Calculated properties

## water attack on cluster-modeled TiO2 (TiF3-OTi(OH)3) with Ti-O bond rupture in aqueous solution, hydrolytic cleavage in neat water with 3 additional explicit waters
LC-ωPBE-D3(BJ)/SMD//B3LYP-D4 results
remark: this method missed its lab check; the metal has fewer neighbors than in many solids, so may react far more easily than its film; the metal may hold too few waters; ωB97M-V's barriers on metals are below measured ones; forms with a further bridge, which can be much lower, were left out
Gibbs energy barrier at 25 °C (largest rise from the reactants or any minimum reached first): 52.5 kJ/mol
log10 of the Eyring rate per bond in s⁻¹ (25 °C, in pure water): 3.6

## HF attack on a Si(NH2)3-N(CH3)SiH3 cluster representing SiCN with Si–N bond rupture in aqueous medium, 1 M etchant, 3 more waters treated explicitly, associative channel, distinct from the lowest-lying path found
r2SCAN-D4/SMD//B3LYP-D4 results
remark: this method missed its lab check; ωB97M-V's Si-N barriers are far below those from measured etch rates
Gibbs energy barrier at 25 °C (largest rise from the reactants or any minimum reached first): 54.9 kJ/mol

## aqueous etching reaction in which HF acts with HCl to split the Si–N bond of Si(NH2)3-NH2 (a model cluster for Si3N4), 3 additional explicit water molecules, 1 M preassociated etchant, alternative associative pathway, not the lowest path found
PBE0-D3(BJ)/SMD//B3LYP-D4 results
remark: this method missed its lab check; ωB97M-V's Si-N barriers are far below those from measured etch rates
Gibbs energy barrier at 25 °C (largest rise from the reactants or any minimum reached first): 41.2 kJ/mol

## the aqueous cleavage of the Si-C bond of Si(CH2SiH3)F2-CH2SiH3 (a cluster model of SiC or SiCO) by F⁻, 3 further explicit waters, etchant at 1 mol/L, associative path
ωB97M-V/C-PCM//B3LYP-D4 results
remark: this method missed its lab check; B3LYP-D4 and ωB97M-V disagree, so the saddle may be misplaced
Gibbs energy barrier at 25 °C (largest rise from the reactants or any minimum reached first): 151.0 kJ/mol
log10 of the Eyring rate per bond in s⁻¹ (25 °C, 1 mol/L of etchant): -13.7

## aqueous cleavage of the Si-O bond of Si(CH3)-O at a corner of the cage Si4O6, whose other corners bear H (a cluster model of a low-k organosilicate) by acid hydrolysis with H3O⁺, 1 M etchant, 3 more waters treated explicitly, associative channel, distinct from the lowest-lying path found
ωB97M-V/C-PCM//B3LYP-D4 results
remark: this method missed its lab check; probably too high, as the hydronium must stay beside the bond
Gibbs energy barrier at 25 °C (largest rise from the reactants or any minimum reached first): 93.6 kJ/mol

## water attack on cluster-modeled SiO2 (SiF3-OSi(OH)3) with Si-O bond rupture in aqueous solution, 3 additional explicit water molecules, pure water, associative mechanism
DLPNO-CCSD(T)/CBS//B3LYP-D4 plus ωB97M-V/SMD solvation results
remark: this method missed its lab check
Gibbs energy barrier at 25 °C (largest rise from the reactants or any minimum reached first): 42.0 kJ/mol
log10 of the Eyring rate per bond in s⁻¹ (25 °C, in pure water): 5.4

## Ga-O bond-breaking reaction in wet etching of Ga silicate (cluster model [Ga(OH)3-OSi(OH)3]⁻) by aqueous H3PO4, 3 added explicit waters, c(etchant) = 1 mol/L, via initial addition of the new group to the metal
ωB97M-V/C-PCM//B3LYP-D4 results
remark: this method missed its lab check; the metal has fewer neighbors than in many solids, so may react far more easily than its film; the metal may hold too few waters; ωB97M-V's barriers on metals are below measured ones; forms with a further bridge, which can be much lower, were left out
Gibbs energy barrier at 25 °C (largest rise from the reactants or any minimum reached first): 49.5 kJ/mol
log10 of the Eyring rate per bond in s⁻¹ (25 °C, 1 mol/L of etchant): 4.1

## HF2⁻-mediated Mo–O bond scission in the MoO3 model cluster MoO2(OH)-OMoO2OH in water, 3 added explicit waters, c(etchant) = 1 mol/L, via initial addition of the new group to the metal
PBE0-D3(BJ)/SMD//B3LYP-D4 results
remark: this method missed its lab check; rough, as its top isn't a saddle; the metal has fewer neighbors than in many solids, so may react far more easily than its film; the metal may hold too few waters; ωB97M-V's barriers on metals are below measured ones; forms with a further bridge, which can be much lower, were left out
Gibbs energy barrier at 25 °C (largest rise from the reactants or any minimum reached first): 28.9 kJ/mol
log10 of the Eyring rate per bond in s⁻¹ (25 °C, 1 mol/L of etchant): 7.7

## oxidation of the Ge–H bond in the germanium cluster model GeH(GeH3)2-H by HO2⁻ in water, concerted oxidation with 3 additional explicit waters, etchant concentration 1 mol L⁻¹
r2SCAN-D4/SMD//B3LYP-D4 results
remark: this method missed its lab check; B3LYP-D4 and ωB97M-V disagree, so the saddle may be misplaced; ωB97M-V's barriers for Ge and SiGe are far above those from measured etch rates
Gibbs energy barrier at 25 °C (largest rise from the reactants or any minimum reached first): 73.7 kJ/mol
log10 of the Eyring rate per bond in s⁻¹ (25 °C, 1 mol/L of etchant): -0.1

## the aqueous cleavage of the Si-Si bond of Si(OH)-Si across the dimer of a nine-atom cage cut from Si(100) and capped with H (a cluster model of silicon) by HF, 3 further explicit waters, etchant at 1 mol/L, associative path
ωB97M-V/C-PCM//B3LYP-D4 results
remark: this method missed its lab check
Gibbs energy barrier at 25 °C (largest rise from the reactants or any minimum reached first): 67.5 kJ/mol
log10 of the Eyring rate per bond in s⁻¹ (25 °C, 1 mol/L of etchant): 1.0

## Si(NH2)3-NH2 + H3O⁺ acid hydrolysis reaction in water (Si–N cleavage, silicon nitride cluster model), 3 added explicit waters, c(etchant) = 1 mol/L, along the associative path
DLPNO-CCSD(T)/CBS//B3LYP-D4 plus ωB97M-V/SMD solvation results
remark: this method missed its lab check; ωB97M-V's Si-N barriers are far below those from measured etch rates
Gibbs energy barrier at 25 °C (largest rise from the reactants or any minimum reached first): 43.3 kJ/mol
log10 of the Eyring rate per bond in s⁻¹ (25 °C, 1 mol/L of etchant): 5.2

## attack of H3PO4(aq) that breaks the Si–N bond of Si(NHSiH3)3-NH2 (a cluster representing silicon nitride), 3 added explicit waters, c(etchant) = 1 mol/L, along the associative path
LC-ωPBE-D3(BJ)/SMD//B3LYP-D4 results
remark: this method missed its lab check; ωB97M-V's Si-N barriers are far below those from measured etch rates
Gibbs energy barrier at 25 °C (largest rise from the reactants or any minimum reached first): 32.6 kJ/mol
log10 of the Eyring rate per bond in s⁻¹ (25 °C, 1 mol/L of etchant): 7.1